Calculated properties

crystal  symmetry  system  theory  remark  formation energy [eV per atom]  measured
hexagonal indium monobismuthide  P63/mmc  -  DFT-LDA  doubtful: it includes the strain energy of another functional's geometry  0.08  -
trigonal Zr3HfSe8  P-3m1  2D form, 1-layer-thick film  PET-OMAD-S+D3(BJ) (machine-learned potential)  -  -1.14  -
In2AlGaSb4  I-42m  -  PBE+D3(BJ)  -  -0.06  -
Rh2LiAuPb8  P422  -  PET-OMAD-S (machine-learned potential)  -  -0.09  -
tetragonal niobium monophosphide  I41md  -  SevenNet-0 (machine-learned potential)  -  -0.96  -
monoclinic PtSnS4  C2/m  2D form, 1-layer-thick film  MACE-MPA-0 (machine-learned potential)  doubtful: it includes the strain energy of another functional's geometry  -0.36  -
orthorhombic Ti2CN  Pmmn  -  GGA-PBEsol  -  -1.44  -
hexagonal WTaS2Se2  P-6m2  -  r2SCAN meta-GGA  doubtful: it includes the strain energy of another functional's geometry  -0.91  -
ScVSiGe  Pmc21  -  GGA-PBEsol  -  -0.52  -
β-Ge3N4  P63/m  -  GGA-PBEsol  doubtful: it includes the strain energy of another functional's geometry  -0.13  Ge3N4 (phase not stated): formation enthalpy -65.3 kJ/mol (298 K)
In2GaAsSb2  P3m1  -  PET-OMat-S (machine-learned potential)  -  -0.14  -
rhombohedral ZnMgO2  R-3m  -  GGA-PBE  -  -2.01  -